monoclinic Ga<sub>4</sub>Se<sub>3</sub>S (Cm, No. 8)
functional: PET-OMAD-S+D3(BJ) (machine-learned potential)
atomic volume: 22 Å³ per atom

trigonal MgMoTeO<sub>6</sub> (P312, No. 149), using the MgMnTeO<sub>6</sub> cell parameters
functional: HSEsol
calculated E<sub>gap</sub>: 1.1 eV

monoclinic ZrTaTi<sub>2</sub>Si<sub>4</sub> (Pm, No. 6)
functional: WC
N(E) within ~0.2 eV of E<sub>F</sub>: 0.462 states/eV per atom

monoclinic In<sub>3</sub>GaAs<sub>3</sub>Sb (Pm, No. 6), +1.5% strain applied along the [001] axis
functional: SOGGA11
energy relative to the unstrained structure: 1.054 meV atom⁻¹
σ (uniaxial, tension positive): 0.833 GPa

trigonal GaAl<sub>2</sub>BN<sub>4</sub> (P3m1, No. 156)
functional: r²SCAN
electron band mass: 0.31 mₑ

w-BN (P6<sub>3</sub>mc, No. 186), -4.5% [11-20] uniaxial strain, lateral dimensions fixed
functional: HSE06
calculated E<sub>gap</sub>: 6.2 eV
lab value: unstrained BN (phase not stated): band gap = 6.4 eV (300 K, indirect)

monoclinic Ag<sub>2</sub>AuGaF<sub>6</sub> (C2/m, No. 12)
functional: r²SCAN
remark: doubtful: two programs disagree under PBEsol
electron band mass: 0.94 mₑ

Cd4HgS5 (R3m), at 8 GPa
functional: HSE06
atomic volume: 23 Å³ per atom